First-principles data

With r2SCAN-D4/SMD//B3LYP-D4, we obtain for the oxidative attack of HO$_{2}$⁻ on the Si–Si bond of the Si(SiH$_{3}$)F$_{2}$–SiH$_{3}$ cluster model of Si in water (explicit solvation by 3 extra waters, 1 molar etchant, oxidation in more than one elementary step) (remark: this method missed its lab check) a Gibbs free energy of the reactant complex relative to the separated reactants at 25 °C of 20.9 kJ/mol, a G$_{rel}$ of the 1st intermediate (adduct, T = 25 °C, referenced to separated reactants) of 6.5 kJ/mol, a Gibbs energy of the second transition state relative to the separated reactants (Si-O forms and Si-O breaks, 25 °C) of 12.0 kJ/mol, a Gibbs energy of the second intermediate relative to the separated reactants (with the bond whole, 25 °C) of 7.4 kJ/mol, a Gibbs energy of the third transition state relative to the separated reactants (Si-O forms and Si-O breaks, 25 °C) of 17.4 kJ/mol and an Int3 adduct free energy vs. free reactants (25 °C) of -48.7 kJ/mol.
Calculations on the reaction SiH2Cl2(g) → SiHCl2* + H* (dissociative adsorption) at the two atoms of one dimer (bare Ge and bare Ge) on clean Ge(001)-(2×1) under −3.0% biaxial strain (2.41 nm² surface cell) with rev-vdW-DF2//r2SCAN+rVV10 (remark: not checked against measurements) yield an energy of adsorption before reaction, with negative values for bound states of -0.38 eV and an energy change on going from the separated reactants to the product of -1.37 eV.
With r2SCAN+rVV10//rev-vdW-DF2, we obtain for SiH$_{3}$CH$_{3}$ adsorbed on the Si-terminated (112) surface of tetragonal WSi$_{2}$ (remark: the same calculation in rev-vdW-DF2 missed its lab check) a binding energy to the surface (negative if bound) of -0.32 eV and a ΔE$_{f}$ (vs. CH$_{4}$(g), SiH$_{4}$(g), H$_{2}$(g)) of -0.06 eV.
Calculations on an isolated slab with 8 metal-atom layers built from bulk ferroelectric Pca21 HfO$_{2}$ in the (011) orientation (c as the polar axis, 1 surface oxygen exchanged one-for-one for NH on each side per 37 Å² cell) with one-shot HSE06 on r2SCAN+rVV10 orbitals and geometries (remark: this method missed its lab check; it may have no barrier to the lower form; sensitive to the arrangement of H; only metastable; the k-mesh can miss a band edge) yield a bulk-based ionization potential (IP) of the positive polar face of 6.31 eV and an ionization energy from the bulk VBM at the negative polar surface of 7.59 eV.
Calculations on the reaction Ru(EtCp)2* → Ru(cyclo[C(CHCH3)CHCHCHCH])(EtCp)* + H* on Ru(0001) precovered with 3.8 NH per nm² (surface cell area 1.59 nm²) with RPBE//rev-vdW-DF2 yield a change in transition-state energy from the clean surface, with both energies relative to the gas of 0.77 eV.
With r2SCAN+rVV10, we obtain for the reaction Si-H* + SiHCl3 → Si-SiHCl2* + HCl (ligand exchange on a hydrogen-ended surface) on Si(100)-(2×1) with H-Si-Si-H surface dimers (1.18 nm² surface cell) (remark: not checked against measurements) a forward reaction barrier from the adsorbed state of 1.91 eV, an apparent activation energy (TS relative to the separated reactants) of 1.64 eV, a reverse activation barrier measured from the adsorbed final state of 1.19 eV and an energetic span δE, max(E$_{j}$ − E$_{i}$) with state j after state i, desorption included of 1.91 eV.
Calculations on H_i defect in amorphous In-Ga-Zn oxide, cation ratio In:Ga:Zn = 1:3:6 (154-atom supercell, sample 1) with DD-PBE0 + transition-state theory with r2SCAN prefactors (remark: a learned potential made the glass; the activation energy is too high, to judge by measurements) yield a log D (base 10, D in cm²/s) at 100 °C with E$_{F}$ pinned at the CBM and trapping in the -1 charge state of -23.7, a log D (base 10, D in cm²/s) at 200 °C with E$_{F}$ pinned at the CBM and trapping in the -1 charge state of -18.9, a log D (base 10, D in cm²/s) at 300 °C with E$_{F}$ pinned at the CBM and trapping in the -1 charge state of -15.8 and a log D (base 10, D in cm²/s) at 400 °C with E$_{F}$ pinned at the CBM and trapping in the -1 charge state of -13.6.
Calculations on perovskite CaTiO$_{3}$:Mg,La (1 Mg_Ti + 2 La_Ca per 8 f.u.) (minimum-energy configuration among those sampled, fully optimized, P1 symmetry, a ≤ b ≤ c in pseudocubic notation, monodomain, clamped-cell response at 0 K) with LDA (remark: the same calculation in r2SCAN+rVV10 missed its lab check; the perovskite cell's tilts and polarity may come from its cation order; functionals disagree on how polar it is; the cell is polar, so this may be a frozen ferroelectric's response; r2SCAN+rVV10 overestimates undoped CaTiO3's permittivity) yield an orientationally averaged static dielectric constant of 111, a static dielectric tensor component ε$_{aa}$ of 121, a static permittivity in the b direction of 140 and a static ε$_{r}$ along c of 72.3.